First-principles data

Compound & Symmetry & System & Method & Lowest optical-branch frequency at the BZ center (negative for an imaginary mode) [cm^-1] \\
\hline
monoclinic Sn$_{2}$AgCuN$_{2}$O$_{2}$ & Pm & - & r²SCAN & 49.10 \\
AlB2-type ScB$_{2}$ & P6/mmm & +1.6% (0001) biaxial strain, out-of-plane dimension fixed & HSE06 & 404.3 \\
Tl2MoO2S2 & C2/c & - & r²SCAN & 22.71 \\
Sc3AsS2 & Immm & - & SevenNet-0 (machine-learned potential) & 95.31 \\
trigonal In$_{6}$As$_{5}$N & P31m & biaxial ε$_{∥}$ = +0.5%, (10-10) plane & GGA-PBEsol & 42.33 \\
monoclinic NaO$_{3}$ & P2$_{1}$ & +0.5% axial strain in the [001] direction & GGA-PBEsol & 74.23 \\
tetragonal GaAlTl$_{2}$S$_{4}$ & I-42m & - & HSE06 & -66.26 \\
trigonal Zn$_{2}$Hg$_{4}$S$_{3}$Se$_{3}$ & P3m1 & - & PET-OMAD-S (machine-learned potential) & 16.84 \\
hexagonal Ag$_{3}$Cu$_{2}$Mg$_{3}$ & P-62m & - & SevenNet-0 (machine-learned potential) & 52.73 \\
cubic Au$_{3}$Ru & Pm-3m & cell parameters taken from RuPt$_{3}$ & LDA & 123.0 \\
rhombohedral Zn$_{4}$CdS$_{3}$Te$_{2}$ & R3m & biaxial ε$_{∥}$ = +0.75%, (11-20) plane & GGA-PBEsol & 28.04 \\
Heusler TiMnCo$_{2}$ & Fm-3m & - & PET-OMat-S (machine-learned potential) & 206.1 \\